- Bi₂Sb₄Se₉, 2D form: HSE06+D3(BJ) (remark: doubtful: it includes the strain energy of another functional's geometry) enthalpy of mixing from the two-dimensional end members Bi₂Se₃ and Sb₂Se₃ of the same structure type -3.205 meV/atom
- BiSb5Se9, sheet: PBEsol (remark: doubtful: the cell and its end members may not have kept one structure) enthalpy of mixing from the two-dimensional end members Bi₂Se₃ and Sb₂Se₃ of the same structure type -0.235 meV/atom